With Boltzmann equation in PET-OMat, on a structure that the potential relaxed and DFT didn't, we obtain for Cu2CoSiO5 (C2/c) (temperature: 300, grain: 50) a mean width of the phonons, as a share of their frequency, at 300 K by the Boltzmann equation in a learned potential of 6.21 %, a share of the lattice thermal conductivity that is tunnelling between modes at 300 K by the Boltzmann equation in a learned potential of 34.80 %, a share of the heat-carrying phonons' scattering that is by four-phonon collisions at 300 K by the Boltzmann equation in a learned potential of 11.0 % and a free path beyond which half of the heat is carried at 300 K by the Boltzmann equation in a learned potential of 3.5 nm.

With Boltzmann equation in PET-MAD, on a structure that the potential relaxed and DFT didn't, we obtain for In5SnSb3Te (P1) (temperature: 300, grain: 20) a mean width of the phonons, as a share of their frequency, at 300 K by the Boltzmann equation in a learned potential of 1.19 %, a share of the lattice thermal conductivity that is tunnelling between modes at 300 K by the Boltzmann equation in a learned potential of 1.53 %, a share of the heat-carrying phonons' scattering that is by four-phonon collisions at 300 K by the Boltzmann equation in a learned potential of 12.2 % and a free path beyond which half of the heat is carried at 300 K by the Boltzmann equation in a learned potential of 166.4 nm.

Calculations on CuGeAsTe (R3m) (temperature: 300) with Boltzmann equation in PET-MAD, on a structure that the potential relaxed and DFT didn't yield a mean width of the phonons, as a share of their frequency, at 300 K by the Boltzmann equation in a learned potential of 0.82 %, a share of the lattice thermal conductivity that is tunnelling between modes at 300 K by the Boltzmann equation in a learned potential of 0.43 %, a share of the heat-carrying phonons' scattering that is by four-phonon collisions at 300 K by the Boltzmann equation in a learned potential of 12.7 % and a free path beyond which half of the heat is carried at 300 K by the Boltzmann equation in a learned potential of 76.3 nm.

Calculations on Hg₂MgSe₃ (Imm2) (temperature: 300) with Boltzmann equation in PET-MAD, on a structure that the potential relaxed and DFT didn't yield a mean width of the phonons, as a share of their frequency, at 300 K by the Boltzmann equation in a learned potential of 8.05 %.